First-principles data

According to PBEsol on HSE06 geometries, the point defect Co_C in cubic diamond (C) (charge -2, spin 3/2, about Td symmetry, nucleus: Co with 4 C at 1.78 Å, part of the defect and with the most spin) (remark: transition-metal guests' couplings missed their lab check; the orbital term is left out, and may be large) has a one-third of the trace of the ⁵⁹Co hyperfine tensor of -29.1 MHz and an anisotropic ⁵⁹Co hyperfine parameter b (A∥ = a + 2b) of 0.00 MHz.